Formula  System  Functional  Remark  d_avg of uncleaved sulfur–molybdenum back bonds before the surface is modified (surface S subsequently raised and coordinated by 1 added F) [angstrom]  Mean bond length after surface treatment for the retained back bonds to molybdenum of a lifted surface sulfur atom binding 1 added F [angstrom]
2D MoS2 (one monolayer thick) after uptake of 8.6 F atoms per nm²  1.40 nm² supercell  r²SCAN+rVV10  a rebuilt layer, which a real surface needn't reach  2.403  2.328